compound & space group & functional & result \\
\hline
trigonal GaGeSe & P-3m1, no. 164 & r²SCAN+D4 & shear modulus 23 GPa; E 57 GPa \\
tetragonal MgTlAlGeAs4 & I-4, no. 82 & HSE & calculated smallest direct band-gap energy E_g,dir 1.11 eV \\